First-principles data

Calculations on HfCu6Zn6 (Immm) with DFT (r2SCAN) yield an electrons per atom (filled shells, Hf 5d) of 3.6, a band centre from the Fermi level (filled shells, Hf 5d) of -2.21 eV, an electrons per atom (filled shells, Cu 3d) of 9.8, a band centre from the Fermi level (filled shells, Cu 3d) of -3.33 eV, an electrons per atom (filled shells, Zn 3d) of 10 and a band centre from the Fermi level (filled shells, Zn 3d) of -7.54 eV.